Simulation summary

Q: What does rev-vdW-DF2 give for zincblende CuBr (+3% biaxial strain parallel to (001))?
A: The lowest optical phonon at the zone centre (negative if imaginary) is 118.0 cm⁻¹.

Q: What does MACE-MPA-0 (machine-learned potential) give for antiperovskite ZnCNi3?
A: The lowest optical phonon at the zone centre (negative if imaginary) is 106.6 cm⁻¹.

Task: estimate the PET-OMat-S (machine-learned potential) result for CuFe7C2 [P4/mmm].
Answer: lowest optical phonon at the zone centre (negative if imaginary) 48.18 cm⁻¹

Task: estimate the MACE-MPA-0 (machine-learned potential) result for α-Ti (under biaxial strain of +1% in the (0001) plane, other dimensions fixed).
Answer: lowest optical phonon at the zone centre (negative if imaginary) 104.5 cm⁻¹

Task: estimate the SevenNet-0 (machine-learned potential) result for CsLuC2O6 [C2/c].
Answer: lowest optical phonon at the zone centre (negative if imaginary) 18.42 cm⁻¹

Task: estimate the PET-MAD-S 1.6 (machine-learned potential) result for ZrNb3N4 [R-3m].
Answer: lowest optical phonon at the zone centre (negative if imaginary) -136.0 cm⁻¹

Q: What does DFT-PBE give for Li3LaPBi [P3m1]?
A: The lowest optical phonon at the zone centre (negative if imaginary) is 75.57 cm⁻¹.

Q: What does MACE-MPA-0 (machine-learned potential) give for HfNbO4 [P-4m2]?
A: The lowest optical phonon at the zone centre (negative if imaginary) is 60.40 cm⁻¹.

Task: estimate the DFT-PBEsol result for Na3Hg [Fm-3m] (at 1.5 GPa).
Answer: lowest optical phonon at the zone centre (negative if imaginary) 81.35 cm⁻¹

Q: What does MACE-MPA-0 (machine-learned potential) give for Mn6IrPt [P-6m2]?
A: The lowest optical phonon at the zone centre (negative if imaginary) is 87.13 cm⁻¹.

Q: What does PET-MAD-S 1.6 (machine-learned potential) give for 4H-Ge [P63/mmc]?
A: The lowest optical phonon at the zone centre (negative if imaginary) is 47.87 cm⁻¹.

Task: estimate the PBE+D3(BJ) result for KAgSiF6 [F-43m].
Answer: lowest optical phonon at the zone centre (negative if imaginary) -57.16 cm⁻¹

Q: What does DFT-PBE give for Ba3SSe2 [P-6m2]?
A: The lowest optical phonon at the zone centre (negative if imaginary) is 29.48 cm⁻¹.

Q: What does PET-OMAD-S+D3(BJ) (machine-learned potential) give for an atomically thin sheet of Hf3S5Se (biaxially strained in plane by -0.75%)?
A: The lowest optical phonon at the zone centre (negative if imaginary) is 47.94 cm⁻¹.

Task: estimate the PET-OMat-S (machine-learned potential) result for GeSc2S4 [I-4m2].
Answer: lowest optical phonon at the zone centre (negative if imaginary) -31.78 cm⁻¹

Task: estimate the PET-MAD-S 1.6 (machine-learned potential) result for PbSi5C2Ge4 [Pm].
Answer: lowest optical phonon at the zone centre (negative if imaginary) 31.52 cm⁻¹

Q: What does DFT-PBEsol give for K2CdSe2O6 [R-3m]?
A: The lowest optical phonon at the zone centre (negative if imaginary) is -47.11 cm⁻¹, the mean electronic relative permittivity is 3.249, the long-wavelength refractive index (mean over directions) is 1.803 and the birefringence (extraordinary less ordinary index) is -0.212.

Task: estimate the PET-OMat-S (machine-learned potential) result for LaHg5 [P6/mmm] (remark: doubtful: it relaxed to a cell whose proportions differ from the given one's by over 8%).
Answer: lowest optical phonon at the zone centre (negative if imaginary) -30.72 cm⁻¹

Task: estimate the SevenNet-0+D3(BJ) (machine-learned potential) result for a sheet of SnSe2 (-1.2% biaxial strain in its plane).
Answer: lowest optical phonon at the zone centre (negative if imaginary) 108.3 cm⁻¹

Task: estimate the PET-OMAD-S (machine-learned potential) result for a sheet of SnO (+0.5% biaxial strain in its plane) (remark: doubtful: it relaxed to a cell whose proportions differ from the given one's by over 8%).
Answer: lowest optical phonon at the zone centre (negative if imaginary) 95.05 cm⁻¹

Task: estimate the rigid-ion Morse (force field) result for 2H-CuAlO2 [P63/mmc] (-1.5% uniaxial strain along [0001]).
Answer: lowest optical phonon at the zone centre (negative if imaginary) -110.6 cm⁻¹

Task: estimate the SevenNet-0 (machine-learned potential) result for Mg2TlGaI8 [Cmmm] (remark: doubtful: it relaxed to a cell whose proportions differ from the given one's by over 8%).
Answer: lowest optical phonon at the zone centre (negative if imaginary) -76.69 cm⁻¹

Task: estimate the PET-OMAD-S (machine-learned potential) result for Hf3Zr2C2N3 [Cm].
Answer: lowest optical phonon at the zone centre (negative if imaginary) 121.3 cm⁻¹

Q: What does DFT-PBEsol give for ZnN2H4Se [P21]?
A: The lowest optical phonon at the zone centre (negative if imaginary) is 55.52 cm⁻¹, the mean electronic relative permittivity is 4.463 and the long-wavelength refractive index (mean over directions) is 2.113.

Task: estimate the DFT (r2SCAN) result for Si3C [P-4m2] (under biaxial strain of +3.6% in the (001) plane, other dimensions fixed).
Answer: lowest optical phonon at the zone centre (negative if imaginary) 212.7 cm⁻¹

Task: estimate the SevenNet-l3i5 (machine-learned potential) result for SrPbZr2O6 [I-42m].
Answer: lowest optical phonon at the zone centre (negative if imaginary) -96.78 cm⁻¹

Q: What does PET-MAD-S 1.6 (machine-learned potential) give for B2 RuAl [Pm-3m] (+1% biaxial strain in the (111) plane)?
A: The lowest optical phonon at the zone centre (negative if imaginary) is 303.8 cm⁻¹.

Task: estimate the MACE-MPA-0 (machine-learned potential) result for PdNiSi [F-43m].
Answer: lowest optical phonon at the zone centre (negative if imaginary) 169.0 cm⁻¹

Task: estimate the MACE-MPA-0 (machine-learned potential) result for ordered Ga1.5Al0.5NP [Cmm2] (+2.4% biaxial strain parallel to (001)).
Answer: lowest optical phonon at the zone centre (negative if imaginary) 105.8 cm⁻¹

Task: estimate the rev-vdW-DF2 result for ReO3-type WO3 (under uniaxial strain of +2% in the [001] direction, other dimensions fixed).
Answer: lowest optical phonon at the zone centre (negative if imaginary) -360.2 cm⁻¹

Task: estimate the PET-OMAD-S (machine-learned potential) result for MoN [P63/mmc] (-1.6% biaxial strain parallel to (0001)).
Answer: lowest optical phonon at the zone centre (negative if imaginary) 122.2 cm⁻¹

Task: estimate the DFT-PBEsol result for calcite-type ZnCO3 (uniaxial strain ε = -3.6% along [0001]).
Answer: lowest optical phonon at the zone centre (negative if imaginary) 143.8 cm⁻¹, mean electronic relative permittivity 3.518, long-wavelength refractive index (mean over directions) 1.875 and birefringence (extraordinary less ordinary index) -0.272
When unstrained ZnCO3 (R-3c) is measured, the refractive index is 1.7. When unstrained ZnCO3 (smithsonite, R-3c) is measured, the size of the birefringence is 0.228 (at 589 nm).